Simulation summary

1. O vacancy near the interface of an amorphous SiO₂ layer on a MoS₂ monolayer, 4.5 Å into the amorphous SiO2 from interface 1, total charge 0, reaction: Si-Si + a free H atom → Si• + H-Si, or a bridge of H: HSE06+D3(BJ) (remark: one path at one site in one model; may include a change elsewhere in the stack; the start is hardly a minimum; not checked against measurements) initial-state energy relative to the neutral site and a free H atom 0.04 eV
2. O-vacancy defect near the interface of an amorphous HfO₂ film on amorphous SiO₂ (model #2), 5.3 Å into the amorphous SiO2 from interface 1, total charge 0, reaction: Si-Si + a free H atom → Si• + H-Si, or a bridge of H: HISS (remark: one path at one site in one model; not checked against measurements) initial-state energy relative to the neutral site and a free H atom 0.06 eV, transition-state energy relative to the neutral site plus a free H atom 0.19 eV, E_final (ref. neutral site + isolated H atom) -1.68 eV